{"formula": "the product complex of the gas-phase ligand exchange WBr5 + AlCl3 → WBr4Cl + AlBrCl2", "case": "doublet", "xc": "ωB97X-D3(BJ)", "r(Al–Br) for the bond made in the reaction [Å]": 2.38, "Mayer bond order of the new Al–Br bond made by the reaction": 0.75}
{"formula": "precursor complex in the gas-phase ligand metathesis of BBr(CH3)2 with Al(CH3)3 giving B(CH3)3 and Al(CH3)2Br", "case": "spin-zero state", "xc": "ωB97X-D3(BJ)", "r(Al–Br) for the bond made in the reaction [Å]": 2.74, "Mayer bond order of the new Al–Br bond made by the reaction": 0.27}
{"formula": "BBr2CH2CH3···Al(C2H5)2Br product complex formed by gas-phase ligand exchange between BBr3 and Al(C2H5)3", "case": "spin-zero state", "xc": "ωB97X-D3(BJ)", "r(Al–Br) for the bond made in the reaction [Å]": 2.45, "Mayer bond order of the new Al–Br bond made by the reaction": 0.61}